First-principles data

Hf–H bond cleavage HfH* → Hf* + H* on the Hf/N-terminated (100) face of HfN by r2SCAN+rVV10//rev-vdW-DF2 (remark: this method puts whole depositions too far uphill; the program warned about an electronic state) -> reaction energy (each species adsorbed separately) 0.60 eV
splitting of chemisorbed CH<sub>3</sub>NH<sub>2</sub> into adsorbed CH<sub>3</sub>NH and a hydrogen adatom on Al-terminated RuAl(100) by rev-vdW-DF2 (remark: not checked against measurements; the program warned about an electronic state) -> reaction energy (each species adsorbed separately) -0.27 eV
H-precovered 4H-SiC(000-1) surface with bilayer steps, bare only where the reaction needs open sites, reaction Cl* + H* → HCl(g) (recombinative desorption) at an atom of a step's edge and the lower terrace's nearest (Si-Cl and C-H), in-plane supercell area 2.62 nm² by RPBE//r2SCAN+rVV10 (remark: not checked against measurements) -> reaction energy (to the separated products) 3.90 eV, reaction energy (to the adsorbed products, before desorption) 3.79 eV, desorption energy of the gaseous product 0.11 eV
splitting of chemisorbed COOH into adsorbed CO<sub>2</sub> and a hydrogen adatom on Si-terminated Mo<sub>5</sub>Si<sub>3</sub>(110) by r2SCAN+rVV10//rev-vdW-DF2 (remark: not checked against measurements) -> reaction energy (each species adsorbed separately) -0.37 eV